DFT results

PBEsol gives zinc silicon nitride [R-3m] (+0.5% uniaxial strain along [0001]) an average volume per atom of 8.6 A^3/atom.
HSE06 gives La2TeH4 [R-3m] an average volume per atom of 16.6 A^3/atom.
PET-OMAD-S (machine-learned potential) predicts that BaInZn [C2/m] has an average volume per atom of 27.8 A^3/atom.
LDA gives AuBe5-type ZrNi5 [F-43m] an average volume per atom of 11.7 A^3/atom.
PBEsol gives AgAlScZn [F-43m] an average volume per atom of 16.6 A^3/atom.
PET-MAD-S 1.6 (machine-learned potential) gives fergusonite lutetium orthoniobate [C2/c] an average volume per atom of 11.8 A^3/atom.
LDA predicts that CuHg2BS4 [I-4] has an average volume per atom of 18.2 A^3/atom.
SevenNet-l3i5 (machine-learned potential) gives CdP₃SbSn₂Zn [P1] (at 8 GPa) an average volume per atom of 23.9 A^3/atom.
BEEF-vdW gives Ge₃MoSiTi [C2] (-0.75% biaxial strain in the (010) plane) an average volume per atom of 15.2 A^3/atom.
HSEsol+SOC predicts that La4Mg3Ga [R-3m] has an average volume per atom of 29.1 A^3/atom.
HSE06 gives Al₃InN₂P₂ [Cm] an average volume per atom of 15.8 A^3/atom.
optB88-vdW predicts that Cd2Hg3Te5 [R3m] (-3% biaxial strain in the (0001) plane) has an average volume per atom of 35.8 A^3/atom.